{"compound": "A-type lanthanum sesquioxide", "system": "Sr(La)-Hf(La) complex, charge +1, spin 1/2, about C1 symmetry, nucleus: La with 8 O at 2.34 to 2.86 Å, 2.81 Å from the atom with the most spin", "method": "PBEsol on HSE06 geometries", "remark": "a lower, rearranged state exists", "site spin magnetisation (Voronoi-cell integration) [electrons]": -0.005}
{"compound": "elemental silicon-I", "system": "W(Si) center, charge -1, spin 1/2, about D2d symmetry, nucleus: Si with 4 Si at 2.35 to 2.36 Å, 4.52 Å from the atom with the most spin, mean of 8 alike", "method": "PBEsol on HSE06 geometries", "site spin magnetisation (Voronoi-cell integration) [electrons]": 0.002}
{"compound": "monoclinic hafnium(IV) oxide", "space_group": "P2_1/c", "system": "W(Hf)-Sn(Hf) complex, charge +1, spin 1/2, about C1 symmetry, nucleus: Hf with 7 O at 2.03 to 2.23 Å, 3.43 Å from the atom with the most spin", "method": "DD-PBE0 on HSE06 geometries", "site spin magnetisation (Voronoi-cell integration) [electrons]": 0.006}
{"compound": "monoclinic zirconium(IV) oxide", "system": "Te(O) center, charge -1, spin 1/2, on the O site with 3 Zr at a mean 2.09 Å, about C1 symmetry, nucleus: Zr with 6 O at 2.11 to 2.26 Å and 1 Te at 2.60 Å, with the most spin", "method": "r2SCAN on HSE06 geometries", "site spin magnetisation (Voronoi-cell integration) [electrons]": 0.357}
{"compound": "ordered Hf0.5Zr0.5O2", "space_group": "Pc", "system": "Y(Zr)-Ti(Hf) complex, polar orthorhombic phase, Hf and Zr in alternate (001) planes, charge 0, spin 1/2, about C1 symmetry, nucleus: Ti with 7 O at 1.93 to 2.29 Å, part of the defect, 2.03 Å from the atom with the most spin", "method": "r2SCAN on HSE06 geometries", "remark": "a lower, rearranged state exists", "site spin magnetisation (Voronoi-cell integration) [electrons]": -0.040}
{"compound": "α-aluminum(III) oxide", "space_group": "R-3c", "system": "Y(Al)-C(Al) complex, charge +2, spin 1/2, about C1 symmetry, nucleus: Y with 6 O at 2.02 to 2.38 Å, part of the defect, 4.23 Å from the atom with the most spin", "method": "PBEsol on HSE06 geometries", "site spin magnetisation (Voronoi-cell integration) [electrons]": 0.005}
{"compound": "disilicon dinitride oxide (Si2N2O)", "space_group": "Cmc2_1", "system": "C(N)-C(N) complex, charge -1, spin 1/2, about C1 symmetry, nucleus: Si with 1 O at 1.64 Å, 1 N at 1.75 Å and 2 C at 1.75 to 1.80 Å, 1.8 Å from the atom with the most spin", "method": "DD-PBE0 on HSE06 geometries", "site spin magnetisation (Voronoi-cell integration) [electrons]": -0.005}
{"compound": "low quartz (silicon(IV) oxide)", "system": "Li(i)-B(Si) complex, charge -1, spin 1/2, about C1 symmetry, nucleus: Si with 4 O at 1.66 to 1.75 Å and 1 Li at 2.60 Å, with the most spin", "method": "DD-PBE0 on HSE06 geometries", "remark": "this charge is never the stable one", "site spin magnetisation (Voronoi-cell integration) [electrons]": 0.414}